Computed values

LaSc5Zn4, (101) surface slab, ~10 Å thick, indexed on the ordered crystal's axes, outermost Sc replaced by Hf
functional: vdW-DF2
work function: 4.01 eV

YZr5In6 (001) in Immm, slab thickness = 20.0 Å
functional: DFT-r2SCAN
work function: 3.92 eV

CaAg2Ge2 (100) in I4/mmm, slab thickness = 8.6 Å
functional: DFT-HSE06
remark: doubtful
work function: 3.92 eV

Ca5ZnPb3 (10-10) in P63/mcm, slab thickness = 8.1 Å
functional: vdW-DF3-opt1
work function: 4.12 eV

Ti2V3Si4 (100) in P21/c, slab thickness = 12.1 Å
functional: WC
work function: 4.65 eV

orthorhombic copper germanium selenide (010), slab thickness = 5.8 Å
functional: DFT (LDA)
work function: 4.97 eV

CaRhGa3 in I4mm, (100) surface, 12.6 Å film
functional: DFT-PBEsol
remark: doubtful: the cell's symmetry or starting geometry may have kept it from a lower structure
work function: 3.69 eV

ZrTaC2, (010) surface slab, thickness of about 9 Å, with substitution of the outermost Ta by Al
functional: DFT-r2SCAN
work function: 4.14 eV

Cu3ZnAl2 in Imma, (001) surface, 6.3 Å film
functional: DFT-r2SCAN
work function: 4.75 eV

HfNiAuAl in P-3m1, (10-10) surface, 7.3 Å film
functional: WC
work function: 3.91 eV

YIrBi (10-10) in P-62m, slab thickness = 6.6 Å
functional: DFT-PBEsol
work function: 3.22 eV

AgCu5 (110) in P4/mmm, slab thickness = 3.7 Å
functional: DFT (LDA)
work function: 4.85 eV

Ni3GaTe2, tin substituting for gallium in a sheet, Sn doping level: 25%
functional: DFT-PBEsol
work function: 4.27 eV

Rh3Pt (0001) in P63/mmc, slab thickness = 8.8 Å
functional: TASK
work function: 4.97 eV

Sc4Ir2Si, (0001) surface slab, ~15 Å thick, indexed on the ordered crystal's axes, outermost Sc replaced by Y
functional: MS-B86bl
work function: 2.17 eV

Zr2Ti2C3N (11-20) in R-3m, slab thickness = 4.7 Å
functional: DFT-PBEsol
work function: 3.67 eV

Y3Rh2NiIn3 (10-10) in P-62m, slab thickness = 6.4 Å
functional: DFT-r2SCAN
work function: 3.25 eV

TaCu2Al (110) in P4mm, slab thickness = 4.0 Å
functional: WC
work function: 4.20 eV

SrPt2Si (11-20) in P6222, slab thickness = 4.1 Å
functional: DFT-r2SCAN
work function: 3.05 eV

calcium, (0001) surface slab, thickness of about 13 Å, with substitution of the outermost Ca by Cd
functional: EV93
work function: 2.93 eV

W2Cr, (101) surface slab, t_film ≈ 12 Å, surface ∥ parent {310}_cubic, outermost W → Mo
functional: DFT-r2SCAN
work function: 3.53 eV

Ti6C3N2 (110) in C2/m, slab thickness = 8.7 Å
functional: DFT-r2SCAN
work function: 2.86 eV

CsTmS2 (11-20) in R-3m, slab thickness = 4.0 Å
functional: DFT-PBEsol
work function: 4.56 eV

Hf2ZnSi, (010) surface slab, ~9 Å thick, indexed on the ordered crystal's axes, outermost Zn replaced by Cd
functional: DFT-HSE06
work function: 4.18 eV